Task: estimate the r²SCAN result for SnSi$_{7}$ (#215).
Answer: G$_{H}$ 59.56 GPa, E$_{VRH}$ 145.4 GPa, c$_{11}$ 147.8 GPa, c$_{12}$ 56.20 GPa and c$_{44}$ 70.99 GPa

Q: What does SevenNet-l3i5 (machine-learned potential) give for CdSc$_{2}$SnO$_{6}$ (#187)?
A: The G$_{H}$ is 28.72 GPa, the E$_{VRH}$ is 80.07 GPa, the c$_{11}$ is 209.5 GPa, the c$_{12}$ is 179.1 GPa, the c$_{13}$ is 93.32 GPa and the c$_{33}$ is 115.4 GPa.